DFT results

1. amorphous InGaZnO₄ quenched at 3 K/ps, In atom (with a share of the trapped electrons; neighbours O at 2.22, 2.22, 2.25, 2.50 and 2.58 Å; nearest metal In at 2.86 Å; 1.9 Å from the defect) at an O vacancy (charge 0; the missing O was bonded to 2 In and 2 Zn; nearest metals In at 1.9 Å, In at 1.9 Å, Zn at 2.2 Å, Zn at 2.3 Å and Ga at 3.4 Å): LAK ΔSCF on r2SCAN geometries (remark: not checked against measurements; a learned potential made the glass) ΔBE(In 3d) relative to the In mean in the defect-free film 0.32 eV
2. interstitial oxygen near the interfaces of a Hf₀.₅Zr₀.₅O₂/SiO₂ bilayer dielectric on Si(001), 1.9 Å into the amorphous Hf0.5Zr0.5O2 from interface 2, the first interface of SiO2 with Hf0.5Zr0.5O2, bonded to 2 Hf + 1 O at charge 0, bonded to 2 Hf + 1 Zr at charge -2: hybrid DFT (HSE06) (remark: one site in one model; shallow levels aren't counted) equilibrium charge state for any Fermi level position in the Si gap -2 e